Calculated properties

Q: What does PET-OMAD-S+D3(BJ) (machine-learned potential) give for Li$_{3}$TaSSe$_{3}$ (R3m) (remark: doubtful: it relaxed to a cell whose proportions differ from the given one's by over 8%)?
A: The bulk elastic modulus is 12 GPa.

Task: estimate the GGA-PBEsol result for FeCo$_{2}$Al$_{4}$ (I4/mmm).
Answer: bulk elastic modulus 161 GPa